1. non-crystalline SiO2 with free OH at an areal density of 1.4 nm⁻², etch step (*O)3Si(OH) + HCl(g) → (*O)2SiCl(OH) + *OH (HCl breaking the Si-O back bond), reaction site: Si, initial bonds to O: 1.62, 1.64, 1.64 and 1.66 Å, bond broken: 1.66 Å, cell area: 1.45 nm²: r2SCAN+rVV10 (remark: one patch of a glass that a learned potential made; one site of one small amorphous model; other bonds change too; the surface is metastable, as it has a lower form; so low a frequency is only rough) lower bound on the transition state's imaginary frequency 132 cm-1